Calculated properties

hafnium gallium carbide (Hf2GaC) [R-3m]
functional: SevenNet-l3i5 (machine-learned potential)
enthalpy of formation: -0.79 eV/atom

MnCoB [Ima2]
functional: DFT-PBEsol
enthalpy of formation: -0.36 eV/atom

ZrTa3C4 [Pm-3m]
functional: DFT-HSE06
enthalpy of formation: -0.81 eV/atom

Lu-Cu-Cd compound LuCuCd [P63/mmc]
functional: r2SCAN+SOC
enthalpy of formation: -0.21 eV/atom

Zr6NiGa2 [P-62m]
functional: PET-OMat-S (machine-learned potential)
enthalpy of formation: -0.42 eV/atom

Ba3P6N8O6 [P-3]
functional: SevenNet-0 (machine-learned potential)
enthalpy of formation: -1.64 eV/atom

hafnium niobium nitride (HfNbN2) [P63/mmc]
functional: optPBE-vdW
enthalpy of formation: -1.48 eV/atom

AlGa2N2P [Imm2]
functional: MACE-MPA-0 (machine-learned potential)
enthalpy of formation: -0.51 eV/atom

Sc-Ni-Pd compound Sc9Ni2Pd [Immm]
functional: DFT-PBEsol
enthalpy of formation: -0.30 eV/atom

AsCdPSi [I212121]
functional: DFT-r2SCAN
enthalpy of formation: -0.24 eV/atom

F3K3O3W [R3]
functional: DFT-PBEsol
enthalpy of formation: -2.58 eV/atom

SSe2TeZn4 [Cm]
functional: PET-MAD-S 1.6 (machine-learned potential)
enthalpy of formation: -0.80 eV/atom

Nb2Re3 [C2/m]
functional: DFT-r2SCAN
enthalpy of formation: -0.12 eV/atom

Mn-Li compound MnLi5 [Cmmm]
functional: MS-B86bl
remark: not the ground state; doubtful: it includes the strain energy of another functional's geometry
enthalpy of formation: 0.14 eV/atom

Sr2SnS3 [C2/c]
functional: DFT-PBEsol
enthalpy of formation: -1.62 eV/atom

Hf-Rh-In compound Hf4RhIn [P4/mmm]
functional: SG4
enthalpy of formation: -0.41 eV/atom